Relaxed structures from a DFT study of F on O's site next to Sc on Hf's site in HfO2 (Pca21); on the O site with 3 Hf at a mean 2.10 Å

They can include metastable forms, forms that only their symmetry keeps from distorting, and reference structures, such as a clean host or a free molecule. Many lattices were held, and may come from another functional. Learned potentials proposed many of the starting structures, and made any amorphous part.

A supercell with the defect (1 F, 47 Hf, 95 O and 1 Sc atoms, charge +1, net moment 1 μB), relaxed in HSE06:
144
Lattice="-5.2461 -10.0602 5.0588 -5.2461 5.0301 -10.1176 5.2461 -5.0301 -10.1176" pbc="T T T"
Hf -0.137 -1.123 -17.783
O -1.405 -4.854 -16.465
O -1.415 0.098 -16.439
O -3.282 -2.852 -15.892
F -0.687 -2.197 -15.892
Hf -2.428 -6.188 -15.172
Sc 0.229 -4.016 -15.211
Hf -2.536 -1.135 -15.137
O -3.823 -5.21 -13.918
O -1.193 -4.836 -13.892
O -3.855 -0.183 -13.905
O -1.262 0.229 -13.919
O -4.534 -7.888 -13.366
O -1.914 -7.196 -13.364
O -4.501 -2.837 -13.383
O 0.742 -2.791 -13.365
O -1.85 -2.172 -13.394
Hf -2.772 -3.862 -12.65
Hf -2.786 -8.872 -12.64
Hf -5.412 -6.199 -12.645
Hf -0.172 -6.204 -12.639
Hf 2.511 -3.932 -12.598
Hf -0.232 -1.045 -12.602
Hf -2.822 1.21 -12.634
O -4.055 -10.256 -11.388
O -1.421 -9.877 -11.385
O -4.018 -5.22 -11.389
O 1.217 -5.215 -11.373
O 3.851 -4.863 -11.36
O -1.398 -4.837 -11.373
O -4.034 -0.183 -11.385
O -1.421 0.209 -11.376
O -5.963 -7.22 -10.852
O -0.703 -2.167 -10.858
O -3.332 -7.9 -10.827
O -0.711 -7.207 -10.835
O -3.323 -2.856 -10.847
O 1.923 -2.871 -10.823
O -5.956 -2.176 -10.837
O -3.339 2.185 -10.838
Hf -2.473 -11.254 -10.135
Hf -5.077 -8.879 -10.118
Hf 0.161 -8.895 -10.107
Hf -2.443 -6.202 -10.112
Hf 2.79 -6.228 -10.086
Hf -5.063 -3.858 -10.115
Hf 0.177 -3.846 -10.096
Hf -2.459 -1.178 -10.097
Hf -5.077 1.166 -10.109
O -1.241 -9.894 -8.854
O -3.837 -5.225 -8.856
O -6.455 -4.842 -8.861
O 4.043 -4.826 -8.859
O -3.844 -0.177 -8.86
O -6.471 0.188 -8.862
O -1.212 0.183 -8.851
O -3.887 -10.285 -8.847
O 1.416 -5.217 -8.837
O -1.212 -4.85 -8.849
O -2.016 -12.26 -8.312
O -4.55 -7.906 -8.307
O 0.71 -7.894 -8.306
O -7.169 -7.181 -8.295
O -1.918 -7.21 -8.303
O 3.348 -7.193 -8.273
O -4.533 -2.861 -8.309
O 0.714 -2.857 -8.294
O -7.17 -2.171 -8.309
O -1.909 -2.177 -8.312
O -4.549 2.175 -8.3
Hf -0.183 -11.221 -7.579
Hf -2.803 -8.89 -7.579
Hf 2.452 -8.901 -7.593
Hf -5.416 -6.197 -7.586
Hf -0.177 -6.211 -7.583
Hf -8.043 -3.853 -7.584
Hf -2.797 -3.861 -7.58
Hf 2.453 -3.852 -7.569
Hf -5.42 -1.178 -7.587
Hf -0.172 -1.164 -7.58
Hf -2.806 1.174 -7.566
O -4.041 -10.228 -6.305
O 1.205 -10.235 -6.334
O -1.418 -9.877 -6.325
O -9.273 -5.205 -6.318
O -4.03 -5.222 -6.326
O 1.199 -5.215 -6.311
O -6.65 -4.837 -6.331
O -1.407 -4.845 -6.323
O -3.972 -0.268 -6.35
O -1.392 0.2 -6.312
O -0.718 -12.235 -5.795
O -3.323 -7.886 -5.776
O -5.95 -7.194 -5.772
O -0.693 -7.202 -5.775
O -3.31 -2.887 -5.756
O 1.927 -2.878 -5.759
O -8.568 -2.843 -5.777
O -5.94 -2.169 -5.773
O -0.705 -2.164 -5.778
O -3.369 2.175 -5.793
Hf 0.191 -13.89 -5.062
Hf -7.682 -6.2 -5.057
Hf -2.448 -6.2 -5.051
Hf -5.066 -3.857 -5.052
Hf 0.149 -3.848 -5.059
Hf -2.447 -1.181 -5.053
Hf -2.456 -11.239 -5.047
Hf -5.066 -8.861 -5.021
Hf 0.181 -8.882 -5.049
O -3.829 -10.243 -3.785
O -1.198 -9.873 -3.797
O -9.086 -5.217 -3.797
O -3.842 -5.227 -3.791
O -6.465 -4.839 -3.795
O -1.218 -4.844 -3.793
O -3.822 -0.181 -3.774
O -1.202 0.176 -3.777
O -1.912 -12.232 -3.247
O -4.536 -7.888 -3.23
O -7.163 -7.202 -3.248
O -1.908 -7.209 -3.248
O -4.538 -2.86 -3.245
O 0.697 -2.86 -3.247
O -1.914 -2.17 -3.228
Hf -2.788 -8.889 -2.514
Hf -5.427 -6.199 -2.518
Hf -0.184 -6.208 -2.513
Hf -2.802 -3.858 -2.523
Hf -0.163 -1.182 -2.509
O -4.02 -10.258 -1.259
O -1.397 -9.878 -1.267
O -4.041 -5.217 -1.262
O -1.413 -4.845 -1.267
O -3.334 -7.896 -0.709
O -5.967 -7.201 -0.703
O -3.331 -2.868 -0.704
O -0.705 -2.169 -0.693
Hf -2.451 -11.228 0.007
Hf -5.073 -8.89 0.007
Hf -2.456 -6.204 0.005
O -3.836 -10.245 1.268
O -3.853 -5.229 1.263
O -4.575 -7.89 1.826
